DFT results

According to HSE, tetragonal BeMgPo2 (P-4m2, No. 115) (remark: doubtful: the cell and its end members may not have kept one structure) has a BePo–MgPo mixing energy (F-43m endmembers as reference) of 60.80 meV per atom.